First-principles data

Task: estimate the LDA result for Cs₂KInF₄ in Cm, no. 8 (remark: doubtful: it includes the strain energy of another functional's geometry).
Answer: ΔH_mix relative to Cs₃InF₄ (R3m) and K₃InF₄ (R3m) 28.27 meV per atom